compound	space group	theory	remark	E$_{mix}$ (ref. YRu$_{2}$AsP and YFe$_{2}$AsP, both I4mm) [meV per atom]
monoclinic Ru$_{3}$FeY$_{2}$As$_{2}$P$_{2}$	C2, no. 5	DFT (LDA)	doubtful: it includes the strain energy of another functional's geometry	17.86